Computed values

At the r2SCAN level, CrNi5Pt6 in Immm shows a logarithmic volume derivative of the magnetic moment of 1.24 and a modulus of hydrostatic compression of 222 GPa.
According to r2SCAN+U, monoclinic Sr2GaUO6 in P21/c has a mean Bader charge on strontium atoms of 1.62 e, a mean Bader charge on gallium atoms of 2.01 e, a mean Bader charge on uranium atoms of 2.73 e and a mean Bader charge on oxygen atoms of -1.33 e.
At the r2SCAN level, rhombohedral Y2AuAl6Ge4 in R-3m shows a 11 component of the elastic stiffness tensor in Voigt notation of 155 GPa, a 12 component of the elastic stiffness tensor in Voigt notation of 59.8 GPa, a 13 component of the elastic stiffness tensor in Voigt notation of 50.1 GPa, a 33 component of the elastic stiffness tensor in Voigt notation of 153 GPa, a 44 component of the elastic stiffness tensor in Voigt notation of 55.1 GPa and a 14 component of the elastic stiffness tensor in Voigt notation of 12.6 GPa.
According to r2SCAN+rVV10 shifted to the HSE06 gap, monoclinic KAsBr3 in C2/m has a refractive index in the long-wavelength limit of 1.86, an electronic contribution to the dielectric constant of 3.46, a refractive index n (λ = 589 nm) of 1.93, a Δn(λ → ∞) of 0.188, a birefringence Δn at 589 nm of 0.221 and an Abbe's number of 15.
According to r2SCAN+U, rhombohedral LiNi2TeO6 in R3 has an occupation n_2p per O atom of 5.1 and a normalized first moment of the occupied O 2p projected density of states about the VBM of -3.06 eV.
At the r2SCAN level, FeCoB2 in Pmn21 shows a magnetization of 0.49 T and a DOS spin polarization at EF of -58 %.
According to r2SCAN, triclinic Fe13Si2 in P-1 has a net magnetization of 2.17 μB/atom.
At the r2SCAN+rVV10 level, tetragonal FrKPo4 in P4/mmm shows a bulk resistivity times mean free path along the axis where the product is largest of 639 ×10⁻¹⁶ Ω m².
According to r2SCAN, Ni8GaSi2 in C2/m has a plasma frequency ωp of 4.44 eV, a Fermi velocity vF (rms) of 3.59 ×10⁵ m/s, a bulk resistivity × electron mean free path of 9.73 ×10⁻¹⁶ Ω m², a minimum plasma frequency of 4.23 eV, a ħω_p (max) of 4.59 eV and a best-axis ρλ of 8.93 ×10⁻¹⁶ Ω m².
According to r2SCAN, orthorhombic SrCuAl2 in Cmcm (remark: metallic, and in good metals electrons carry most of the heat) has a K/G of 1.36, a speed of longitudinal sound waves of 5.17 km/s, a transverse speed of sound of 3.15 km/s, an average speed of sound of 3.48 km/s, a ΘD of 371 K and a lower limit of lattice thermal conductivity of 0.82 W/m·K.
At the r2SCAN+rVV10 level, Te in C2/m shows a mean Bader charge on tellurium atoms of 0.00 e.
At the HSE06 level, rhombohedral ScF3 in R-3c shows a calculated band gap of 8.90 eV.
At the r2SCAN shifted to the HSE06 gap level, orthorhombic RbCuZrS3 in Cmcm shows a calculated absorption onset energy minus bandgap of 0.04 eV, an optical absorption edge at 10 μm⁻¹ (direct transitions only) of 2.58 eV, an α at 589 nm (direct transitions only) of 2.1 per μm and an ideal solar cell efficiency η (thickness L = 0.5 μm, direct absorption) of 28.5 %.
At the r2SCAN+rVV10 level, monoclinic Tl2SrI8 in C2/m shows a mean Bader charge on thallium atoms of 0.76 e, a mean Bader charge on strontium atoms of 1.55 e and a mean Bader charge on iodine atoms of -0.38 e.
According to r2SCAN+rVV10, C13H17ClN2O in P-1 has a 11 component of the elastic stiffness tensor in Voigt notation of 22.8 GPa, a 12 component of the elastic stiffness tensor in Voigt notation of 6.3 GPa, a 13 component of the elastic stiffness tensor in Voigt notation of 5.1 GPa, a 22 component of the elastic stiffness tensor in Voigt notation of 44.0 GPa, a 23 component of the elastic stiffness tensor in Voigt notation of 6.8 GPa and a 33 component of the elastic stiffness tensor in Voigt notation of 24.1 GPa.
At the r2SCAN level, orthorhombic RbTlBe2F6 in Imma shows an EFG Vzz (Rb) of -3.55 ×10²¹ V/m², a rubidium electric field gradient (EFG) asymmetry parameter of 0.66, a magnitude of the Rb quadrupole coupling constant of 11.5 MHz, a Rb NQR frequency ν_NQR (highest line) of 6.14 MHz, an EFG Vzz (Tl) of -3.15 ×10²¹ V/m² and a thallium electric field gradient (EFG) asymmetry parameter of 0.13.
At the r2SCAN+rVV10 level, monoclinic C4H17N2O12P3Zn2 in Pc shows a 46 component of the elastic stiffness tensor in Voigt notation of 1.1 GPa.
According to r2SCAN, the 99Ru Mössbauer spectrum of TaRuOsAl in F-43m has a Ru Mössbauer isomer shift with respect to ruthenium metal of -0.30 mm/s and an e²qQ for Ru of 0.00 mm/s.
According to HSE06, Ac2NI2Cl in Ibam has a calculated smallest valence-to-conduction band separation at the same k-point of 3.61 eV, a calculated band gap with SOC of 3.42 eV and a calculated SOC-corrected minimum direct gap of 3.42 eV.
At the r2SCAN level, BaAu4In2 in I4/mcm shows a mean Bader charge on barium atoms of 1.33 e, a mean Bader charge on gold atoms of -0.65 e and a mean Bader charge on indium atoms of 0.64 e.
According to r2SCAN, triclinic InGa3Sn in P-1 has a nearest-neighbour Ga–Ga distance of 2.68 angstrom, a Ga–Sn nearest-neighbor distance of 2.88 angstrom and an In–Ga nearest-neighbor distance of 2.92 angstrom.
According to r2SCAN, TaV2Ru3 in P4/mmm has a reflectance at a wavelength of 450 nm of 65 %, a reflectance at a wavelength of 550 nm of 63 %, a reflectance at a wavelength of 633 nm of 62 % and a reflectance at a wavelength of 650 nm of 61 %.
At the r2SCAN level, hexagonal Ca3EuPt2Si6 in P6/mmm shows a mean Bader atomic volume of calcium of 13.5 Å³, a mean Bader atomic volume of europium of 19.3 Å³, a mean Bader atomic volume of platinum of 30.2 Å³ and a mean Bader atomic volume of silicon of 21.3 Å³.
According to r2SCAN+U, cubic SrAg3Co4O12 in Im-3 has an average volume per atom of 10.2 A^3/atom.